## aqueous ligand substitution [MoO(OH)3(H2O)] + C2H2O4 → [MoO(C2O4)(OH)(H2O)2] + H2O, ligand, in any protonation state: oxalate
ωB97M-V/SMD//B3LYP-D4 with no outer waters results
remark: not checked against measurements, and ωB97M-V/SMD's mean absolute error on binding constants is 9.3 log units
log10 of the equilibrium constant at 25 °C: 8.4
standard Gibbs energy of reaction at 25 °C: -47.9 kJ/mol